formula, symmetry, case, theory, remark, result, experiment
strontium yttrium hydride Sr₂YH₇, Imm2, -, r²SCAN+rVV10, -, DOS effective mass of electrons mde 1.69 m0; electron effective mass in the lightest direction 0.49 m0; electron effective mass in the heaviest direction 2.60 m0; energy separation to the next conduction band at the CBM 2.14 eV; hole DOS mass 0.30 m0; minimum eigenvalue of the hole effective-mass tensor 0.28 m0, -
potassium thorium tungsten oxide K₂ThWO₆, Fm3̄m, -, hybrid DFT (HSE06), -, "theoretical smallest direct band-gap energy Eg,dir 3.94 eV", -
intermetallic Rh₂Be, I4/mmm, -, DFT (r2SCAN), -, mean atomic volume 11.7 Å³/atom, -
ThSe, Fm-3m, -, DFT-PBEsol, -, net spin moment 0.00 Bohr magnetons per atom, -
SbBr₃, P6₃/mmc, -, HSE06+D3, -, theoretical E_gap 2.87 eV, -
beryllium rhodium oxide BeRh₂O₄, Pnma, "temperature: 300, grain: 20, mass of: Be, mass: 24.3", "Boltzmann equation in r²SCAN, with Be's mass set to 24.3", -, "directionally averaged κL at 300 K from the r2SCAN phonon BTE with one element's mass altered 66.20 W/m-K; largest principal value of the r2SCAN BTE lattice thermal conductivity tensor at 300 K with the mass of one element artificially altered 71.18 W/m-K; r2SCAN BTE phonon thermal conductivity κph in the direction of poorest heat conduction at 300 K, with one element assigned a different mass 60.72 W/m-K; κL,max/κL,min at 300 K (r²SCAN, BTE, mass of one element modified) 1.17; mean phonon thermal conductivity of the isotopically pure crystal at 300 K from the Boltzmann transport equation in r2SCAN, with the mass of one element altered 66.45 W/m-K; mean fractional linewidth ⟨Γ/ω⟩ at T = 300 K from the phonon BTE (r2SCAN, one element assigned a different mass) 0.4 %", -
SnGa₂CsGe₃Te₂, Amm2, -, DFT (r2SCAN), -, intermediate-to-minimum plasma frequency ratio 3.6, -
NaMgBO3, C2/c, -, DFT (r2SCAN), without LO-TO splitting, highest-frequency Γ mode without LO–TO splitting 1268 cm^-1, -
ilmenite-type NbLiO₃, -, -, DFT (r2SCAN), -, formation energy per atom -2.77 eV atom⁻¹, NbLiO3 (R3c): formation enthalpy = -1338 kJ/mol
Rb₂P₂S₆, Immm, -, HSE06+D3, -, mean atomic volume 25.6 Å³/atom, -
cesium copper indium sulfide CsCuIn₂S₄, P4̄m2, -, the Wannier-Mott model (on r²SCAN's masses and permittivity), -, a_exc (Wannier-Mott) 19.9 Å; excitonic binding energy EB from the Mott–Wannier model 0.060 eV, -
AgSiP, R3m, -, r²SCAN+rVV10, -, density 4.53 g/cm3; cohesive energy 3.88 eV atom⁻¹, -
C₃N₄, P6̄m2, -, hybrid DFT (HSE06), -, theoretical E_gap 2.50 eV, -
ScInB₂O₆, R3̄, -, DFT (r2SCAN), -, DOS effective mass of electrons mde 0.73 m0; electron effective mass in the lightest direction 0.68 m0; electron effective mass in the heaviest direction 0.97 m0; energy separation to the next conduction band at the CBM 0.71 eV; hole DOS mass 4.33 m0; minimum eigenvalue of the hole effective-mass tensor 1.43 m0, -
CsClF₂, P4/mmm, -, hybrid DFT (HSE06), -, theoretical E_gap 4.90 eV, -
barium titanium fluoride BaTiF₆, R3̄m, -, r²SCAN+rVV10, -, formation energy per atom -4.01 eV atom⁻¹, -